DFT results

Within CCSD(T)//ωB97X-D3(BJ), the gas-phase dissociative ionization e⁻ + S(OH)(OiPr) → S(OH)⁺ + OiPr + 2 e⁻ (remark: not checked against measurements) is found to have a 0 K thermochemical threshold energy of 12.31 eV.
Within r²SCAN on HSE06 geometries, interstitial O in wurtzite AlN [P63mc] (charge -1, spin 1/2, about Cs symmetry, nucleus: Al with 4 N at 1.77 to 1.91 Å, 1.77 Å from the atom with the most spin) (remark: this charge is never the stable one) is found to have a local spin population from Voronoi analysis of -0.002 electrons.